* MoO₂I₂ in C2/c, at 2 GPa: HSEsol+SOC N(E) within ~0.2 eV of E_F 0.096 states/eV per atom
* Al₄Pb in I4/m: r²SCAN N(E) within ~0.2 eV of E_F 0.422 states/eV per atom
* ordered In₀.₅Ga₀.₅S in R3m: rev-vdW-DF2 (remark: without LO-TO splitting) ω_max(Γ) 316 1/cm
* Ba₃Ca₃Bi₂SbH₃ in R32: LDA average electron effective mass 0.26 mₑ
* InGa2Al3Sb6 in Pmm2: PET-OMAD-S (machine-learned potential) G_VRH 26.19 GPa, aggregate Young's modulus Y (VRH) 66.65 GPa, Poisson's ratio (Hill) 0.272, empirically predicted hardness H_V 3.955 GPa, longitudinal sound velocity v_l (polycrystalline) 4.110 km s⁻¹, polycrystalline shear wave velocity 2.300 km s⁻¹
* Rb₂NaAlCl₆ in Fm-3m: r²SCAN theoretical band-gap energy 5.05 eV
* CaBiO3 in R3: SevenNet-l3i5+D3(BJ) (machine-learned potential) cell volume per atom 14.9 Å³ per atom
* ScGa₂Zr₃N₆ in C2/m: PBEsol theoretical band-gap energy 0.00 eV
* Ta2RuRh in Fm-3m: PET-OMAD-S (machine-learned potential) lowest optical-branch frequency at the BZ center (negative for an imaginary mode) 85.48 1/cm
* RhIr₇ in Fm-3m: LDA N(E) within ~0.2 eV of E_F 0.922 states/eV per atom
* AlZrSiN in P63mc: SCAN+rVV10 cell volume per atom 13.4 Å³ per atom
* InGa₂AsSb₂ in I-4m2: PBEsol G_VRH 27.12 GPa, aggregate Young's modulus Y (VRH) 69.36 GPa, elastic stiffness constant C11 91.32 GPa, elastic stiffness constant C12 25.91 GPa, elastic stiffness constant C13 39.38 GPa, elastic stiffness constant C33 78.72 GPa
* Ca₄Cu₃AuGa₂ in Cm, +2% biaxial strain in the (001) plane: HSE06 cell volume per atom 22.6 Å³ per atom
* ScAlTa₂O₈ in Cmmm: RS-DDH theoretical band-gap energy 4.27 eV
* PbSe₂ in I4/mcm, at 1 GPa: LDA cell volume per atom 25.1 Å³ per atom
* ZrTiAg in P4/mmm: r²SCAN 300 K lattice-scattering resistivity in the basal plane 38.49 uOhm cm, ρ_ph(300 K) along c 30.37 uOhm cm, electron-phonon interaction constant lambda 0.321, 300 K electron mean free path 5.952 nm
* Ba₂ScTaO₆ in P4/mmm: PBEsol static dielectric constant 65.1
* ordered MgGe₂Te₁.₅Se₁.₅ in Cm: PBEsol highest Γ-point phonon frequency of the simulation cell 251.2 1/cm
* FeAl in Imma, at 6 GPa: r²SCAN+SOC (remark: doubtful: the cells may differ in a second way, such as a distortion that only some of them made, so their differences needn't come from the stated change) total magnetic moment per atom 1.04 μ_B/atom
* RhInBr₆ in C2: r²SCAN+D3(BJ) cell volume per atom 28.8 Å³ per atom
* VMnAl₂ in F-43m: PET-OMat-S (machine-learned potential) bulk modulus 145 GPa
* corundum Ir₂O₃: SCAN+rVV10 average electron effective mass 2.87 mₑ
* Ni₂AuGa in P4/mmm, +2.4% biaxial strain in the (001) plane: r²SCAN (remark: without LO-TO splitting) ω_max(Γ) 233 1/cm
* FeCoB₂ in Imm2: MACE-MPA-0 (machine-learned potential) G_VRH 106.3 GPa, aggregate Young's modulus Y (VRH) 273.0 GPa, Poisson's ratio (Hill) 0.284, longitudinal sound velocity v_l (polycrystalline) 7.241 km s⁻¹, polycrystalline shear wave velocity 3.975 km s⁻¹, Debye temperature from elastic constants 648.6 K
* B19 TiPt in Pmma, +3% uniaxial strain along [001]: r²SCAN longest Ti bond length in the first coordination shell 3.020 Å, average strain perpendicular to the loading direction -0.758 %
* K₂CuCl in Cmcm: HSE06 cell volume per atom 33.7 Å³ per atom
* CuAu-ordered CuGaS2 in P-4m2: PET-OMAD-S+D3(BJ) (machine-learned potential) bulk modulus 92 GPa; vs measured: CuGaS2 (gallite, I-42d): bulk modulus 96 GPa (isothermal, static compression)
* K₂HgGeSe₄ in I-42m: PET-OMAD-S (machine-learned potential) elastic stiffness constant C44 6.55 GPa, Poisson's ratio (Hill) 0.289, longitudinal sound velocity v_l (polycrystalline) 2.657 km s⁻¹, polycrystalline shear wave velocity 1.448 km s⁻¹, Debye temperature from elastic constants 160.6 K
* Rb₄ZnSb₂ in R-3m: PET-OMAD-S (machine-learned potential) elastic stiffness constant C44 4.59 GPa, Poisson's ratio (Hill) 0.264, longitudinal sound velocity v_l (polycrystalline) 2.518 km s⁻¹, polycrystalline shear wave velocity 1.426 km s⁻¹, Debye temperature from elastic constants 132.0 K
* SrMgAg₂Si₂ in P-3m1: PET-OMAD-S (machine-learned potential) formation energy -0.25 eV atom⁻¹
* BeZn₂CdSe₄ in P-42m: MGGAC average electron effective mass 0.20 mₑ
* Mn2C in I4/mcm: HSE06 (remark: doubtful: it relaxed to a cell whose proportions differ from the given one's by over 8%; without LO-TO splitting) ω_max(Γ) 510 1/cm